First-principles data

Crystal & Space group & System & Theory & Remark & Voronoi spin population of the atom [electrons] \\
\hline
4H-CSi & P6₃mc, #186 & complex formed by a Ti substitutional on Si and a vacant Si site, 4H polytype, charge -2, spin 1, on the hexagonal site of Si and the quasi-cubic site of Si, about Cs symmetry, nucleus: Si with 4 C at 1.84 to 1.90 Å, 3.7 Å from the atom with the most spin, mean of 2 alike & PBEsol on HSE06 geometries & - & 0.013 \\
diamond cubic Si & Fd3̄m, #227 & complex formed by Ge on a lattice site and Zn on a lattice site, charge +1, spin 3/2, about C3v symmetry, nucleus: Si with 3 Si at 2.35 to 2.36 Å and 1 Ge at 2.39 Å, 3.95 Å from the atom with the most spin, mean of 3 alike & DD-PBE0 on HSE06 geometries & the ground state is unsure; probably depends on the cell's size; sensitive to the k-mesh & 0.043 \\
InGaZnO4 & P2/m & Fe on Ga's site, Ga and Zn ordered in rows, charge +1, spin 2, about Cs symmetry, nucleus: O with 1 Fe at 1.83 Å and 2 Zn at 2.00 Å, 1.83 Å from the atom with the most spin & r2SCAN on HSE06 geometries & - & 0.188 \\
HfSiO4 & I41/amd & N on O's site next to interstitial H, charge +1, spin 1/2, about C1 symmetry, nucleus: O with 1 Si at 1.64 Å and 2 Hf at 2.12 to 2.31 Å, 2.77 Å from the atom with the most spin & r2SCAN on HSE06 geometries & this charge is never the stable one & 0.030 \\
alpha-quartz O₂Si & - & complex formed by a N substitutional on O and a Cu interstitial defect, charge +1, spin 1/2, about C1 symmetry, nucleus: Si with 3 O at 1.60 to 1.64 Å and 1 N at 1.68 Å, 2.77 Å from the atom with the most spin, mean of 2 alike & DD-PBE0 on HSE06 geometries & - & 0.002 \\
hexagonal La₂O₃ & P3̄m1, #164 & Al substitutional on La, charge -1, spin 1/2, about Cs symmetry, nucleus: La with 7 O at 2.32 to 2.73 Å, 3.86 Å from the atom with the most spin, mean of 2 alike & DD-PBE0 on HSE06 geometries & the cell is far too small for this state & 0.005 \\
monoclinic HfO₂ & P2₁/c, #14 & Mo interstitial defect, charge -1, spin 1/2, about C1 symmetry, nucleus: Hf with 7 O at 2.04 to 2.25 Å, 5.28 Å from the atom with the most spin & PBEsol on HSE06 geometries & - & 0.009 \\
N₂OSi₂ & Cmc2₁, #36 & complex formed by a vacant N site and a vacant Si site, charge +1, spin 1, about C1 symmetry, nucleus: N with 1 N at 1.40 Å and 2 Si at 1.82 to 1.95 Å, 5.05 Å from the atom with the most spin & r2SCAN on HSE06 geometries & - & 0.458 \\
beta-N₄Si₃ & - & Y substitutional on Si, charge -2, spin 1/2, about Cs symmetry, nucleus: Si with 4 N at 1.65 to 1.81 Å, 2.9 Å from the atom with the most spin, mean of 2 alike & r2SCAN on HSE06 geometries & this charge is never the stable one & 0.159 \\
wurtzite GaN & P63mc & P on N's site next to interstitial F, charge 0, spin 1/2, about Cs symmetry, nucleus: F with 1 P at 2.07 Å, 3 Ga at 2.08 to 2.11 Å and 2 N at 2.36 Å, part of the defect, 2.07 Å from the atom with the most spin & r2SCAN on HSE06 geometries & this charge is never the stable one & 0.132 \\
corundum (Al₂O₃) & - & Zr substitutional on Al, charge 0, spin 1/2, about C1 symmetry, nucleus: Al with 6 O at 1.84 to 1.97 Å, 3.57 Å from the atom with the most spin & r2SCAN on HSE06 geometries & - & 0.001 \\